{"formula": "Ba2SO", "sg": "Pmma", "case": "P2/m order with 50% unlike pairs", "xc": "DFT-HSE06", "remark": "doubtful: a label or description may not fit the structure that was computed", "ΔE vs. Pnnm order [meV/atom]": 4.786}